Computed values

- stack of MoSe2, MoSe2 and WSe2 (bottom to top) in AbA BcB CbC stacking, sites lettered from the bottom, anions in capitals, strained to a common lattice: rev-vdW-DF2 with spin-orbit coupling (remark: not checked against measurements) valence band maximum relative to the vacuum above (at K) -5.091 eV, share of the valence band maximum on layer 1 from the bottom 0.00 %, share of the valence band maximum on layer 2 from the bottom 2 %, share of the valence band maximum on layer 3 from the bottom 98 %, conduction band minimum relative to the vacuum above (at 0.56 of the way from Γ to K) -4.201 eV, share of the conduction band minimum on layer 1 from the bottom 44 %
- reaction Co(iPr-dad)2* → Co(CH3CH(CH3)NCHCHNC(CH3)CH3)(iPr-dad)* + H* on Al/Co-terminated CoAl(110), iPr-dad: 1,4-diisopropyl-1,4-diazabutadiene: r²SCAN+rVV10//rev-vdW-DF2 (remark: the same calculation in rev-vdW-DF2 missed its lab check; the program warned about an electronic state; the slab's lower magnetic state isn't used) energy of the transition state relative to the gas-phase reactant -1.91 eV
- carbon at the coincidence interface joining Rh(111) to a graphene bilayer, most stable interstitial site, one solute atom per 0.81 nm², matched at 13:16 surface cells, rotated by 13.9°, graphene strained by -1.6% and -1.6%: r²SCAN+rVV10 (remark: not checked against measurements; an idealized interface, with no sites tried inside the graphene) segregation energy from an interstitial site in bulk Rh (negative if bound) -0.46 eV
- the reaction CH3C(O)2CHC(CH3)O* → CH3C(O)2CHC(CH2)O* + H* on Rh(211): harmonic transition-state theory on optB88-vdW//rev-vdW-DF2 (remark: the same calculation in rev-vdW-DF2 missed its lab check on barriers) log10 of the forward rate constant in s⁻¹ (200 °C) 9.3, log10 of the forward rate constant in s⁻¹ (300 °C) 9.9, log10 of the forward rate constant in s⁻¹ (400 °C) 10.2, log10 of the backward rate constant in s⁻¹ (300 °C, per site at unit coverages) 5.9
- CH₃OH* dissociation into CH₃* and OH* on Ru(101̄5): rev-vdW-DF2 (remark: not checked against measurements) reaction energy (each species adsorbed separately) -1.35 eV
- RuAl (Pm-3m), interstitial P: r2SCAN (remark: not checked against measurements; a host atom left its site as it relaxed; may not be converged with the cell's size) formation energy relative to that of P's most stable site (extreme Ru-rich limit, where a native defect costs no energy) 4.49 eV, formation energy relative to that of P's most stable site (extreme Al-rich limit, where a native defect costs no energy) 3.54 eV, formation energy relative to that of P's most stable site (chemical potentials midway between their two extremes) 4.01 eV
- TiN (100), bare, tetrakis(dimethylamido)hafnium adsorbed on a full inhibitor layer of acetylacetone (enol) (bound by Hacac → C5H7O2* + ½ H2; 3.4 per nm²), less one molecule per cell,, 1.78 nm² cell: transition-state theory on r²SCAN+rVV10 (remark: not checked against measurements; with estimated vibrations) Arrhenius activation energy of molecular desorption (250 °C) 0.69 eV, log10 of the prefactor of molecular desorption in s⁻¹ (250 °C) 19.1, log10 of the rate constant of molecular desorption in s⁻¹ (150 °C) 10.9, log10 of the rate constant of molecular desorption in s⁻¹ (250 °C) 12.5
- monoclinic hafnium oxide (P2₁/c, No. 14), interstitial cobalt, charge 0, spin 1/2, about C1 symmetry, nucleus: O with 4 Hf at 2.10 to 2.29 Å, 2.89 Å from the atom with the most spin: PBEsol on HSE06 geometries isotropic ¹⁷O hyperfine coupling a 2.47 MHz, axial ¹⁷O hyperfine coupling b (A∥ = a + 2b) 1.16 MHz, quadrupole coupling eQVzz/h of ¹⁷O 0.65 MHz, net spin on the atom (in its Voronoi cell) -0.017 electrons
- LaNi2Sn2 (P4/nmm), r2SCAN structure: r²SCAN + Boltzmann transport with a constant mean free path (remark: this method missed its lab check) ordinary weak-field Hall coefficient at 295 K (negative if electron-like) (field along a) 1.42 ×10⁻¹⁰ m³/C, ordinary weak-field Hall coefficient at 295 K (negative if electron-like) (field along c) -0.390 ×10⁻¹⁰ m³/C, ordinary weak-field Hall coefficient at 295 K (negative if electron-like) (averaged over directions) 0.820 ×10⁻¹⁰ m³/C
- CH₃CH₂CH₂C* on Si-terminated TiSi₂(021) (C49 phase, cell with a < c < b): optB88-vdW//rev-vdW-DF2 (remark: the same calculation in rev-vdW-DF2 missed its lab check) formation energy (against CH4(g) and H2(g)) 2.48 eV
- a free-standing (001) film of 6 cation layers cut from θ (C2/m) Al2O3, indexed on a 11.8 × 2.9 × 5.6 Å cell, 2×1 cell, with 5 H2O taken up on each face per 34 Å² cell: one-shot HSE06 on r²SCAN+rVV10 orbitals and geometries (remark: not checked against measurements; some molecules are loosely bound and turn easily; sensitive to the arrangement of H) change in ionisation energy from the bare film (from the bulk band edge, mean of both faces) -1.73 eV
- AlN(10-10), with one OH on each top Al and one H on each top N, after adsorbing 8.6 HCl per nm², 0.93 nm² cell: r²SCAN+rVV10 (remark: a rebuilt layer, which a real surface needn't reach; the starting surface has a lower form) number of broken back bonds in the cell 6